With r2SCAN, we obtain for an In atom (with a share of the trapped electrons; neighbours O at 2.10, 2.23, 2.31, 2.43 and 2.45 Å; nearest metal In at 2.81 Å; 2.02 Å from the defect) at an O vacancy (charge 0; the missing O was bonded to 3 In and 1 Ga; nearest metals In at 2.0 Å, Ga at 2.0 Å, In at 2.2 Å, In at 2.5 Å and Zn at 3.5 Å) in low-density non-crystalline InGaZnO4 (mass density 4.75 g/cm³) (remark: such values missed their lab check, which had only other elements; a learned potential made the glass) a ¹¹⁵In nuclear quadrupole coupling constant (C_Q) of -329 MHz and a quadrupole asymmetry parameter η of 0.21.

Calculations on the band of the C-C stretch of CH3 bonded to C (mixed with the N-C stretch of CH3 bonded to N; 2 modes per cell) at the reacting site after the step N-H* + Hf(NEtMe)4 → N-Hf(NEtMe)3* + HNEtMe on α-cristobalite SiO2(101) with 4.9 NH2 per nm² (1.6 nm² cell) with r2SCAN+rVV10 (remark: one of several forms of this termination; the product may have lower forms) yield an average bond length for the stretching mode of 1.521 Å, a Cartesian interatomic force constant along the bond of 18.4 eV/Å² and a relative contribution of the named vibration to the band of 27 %.